Simulation summary

| crystal | method | remark | silicon-bromine distance in the activated complex (bond being broken) [angstrom] | absolute value of the transition-state imaginary frequency, frozen slab [cm⁻¹] | Bader charge on the adsorbate in the transition state (net) [e] | zero-point energy correction to the forward activation energy [eV] |
|---|---|---|---|---|---|---|
| the reaction SiBr3I* → SiBr2I* + Br* on Si-terminated Mo3Si(110) | rev-vdW-DF2 | DFT didn't follow the whole path | 2.32 | 34 | -0.21 | -0.01 |